Task: estimate the strained cells' levels (r2SCAN, without spin-orbit coupling) result for Cd₅TeS₄ [I4̄m2].
Answer: electron DP constant 3.9 eV

Task: estimate the strained cells' levels (r2SCAN, without spin-orbit coupling) result for BaMg₂S₃ [Immm].
Answer: electron DP constant 3.3 eV